Simulation summary

| Formula | Space group | System | Method | Work function [eV] |
|---|---|---|---|---|
| LaTa2Ru3 | P4/mmm | (110) surface, 8.9 Å film | r2SCAN meta-GGA | 3.69 |
| CuTa | - | slab model of the (101) surface, parent-cubic {221} orientation, thickness of about 10 Å, with replacement of the outermost copper by silver | MS-B86bl | 4.37 |
| (110)-oriented Rh8V surface | I4/mmm | slab thickness = 11.3 Å | GGA-PBEsol | 4.99 |
| (110)-oriented Pt2YCa surface | Amm2 | slab thickness = 10.0 Å | r2SCAN+SOC | 3.25 |
| (10-10)-oriented AlGa2Ni4Y surface | R-3m | slab thickness = 5.8 Å | r2SCAN meta-GGA | 4.08 |
| (001)-oriented PdTeI surface | P4_2/mmc | slab thickness = 5.6 Å | rMS-RPBEl | 4.76 |
| (100)-oriented SnZr2Mg surface | I4/mmm | slab thickness = 4.3 Å | MS1 | 3.66 |
| (11-20)-oriented GaAuTi4C2 surface | P-6m2 | slab thickness = 4.6 Å | GGA-PBEsol | 3.76 |
| SrCoSi | P4/nmm | (100) surface, 5.8 Å film | r2SCAN+rVV10 | 2.71 |
| Al4Cu2Co | - | slab model of the (100) surface, approximately 12 Å thick, indexed in the ordered unit cell, with In on the outermost Al sites | r2SCAN meta-GGA | 4.01 |
| La6In2Sb | - | (10-10) film, about 8 Å thick (on the ordered crystal's own axes) | PBEsol+SOC | 3.16 |
| (100)-oriented Au4BaAs2 surface | C2/m | slab thickness = 12.0 Å | OFR2 | 3.89 |
| (010)-oriented AgMo6 surface | Fmmm | slab thickness = 11.0 Å | GGA-PBEsol | 4.65 |
| (11-20)-oriented InPd2Sr surface | P6_3/mmc | slab thickness = 9.2 Å | r2SCAN meta-GGA | 3.54 |
| (010)-oriented Ti3Se4 surface | C2/m | slab thickness = 5.2 Å | GGA-PBEsol | 4.65 |
| Au2Zr | - | slab model of the (100) surface, roughly 7 Å in thickness, outermost Au sites occupied by Ag | GGA-PBEsol | 3.91 |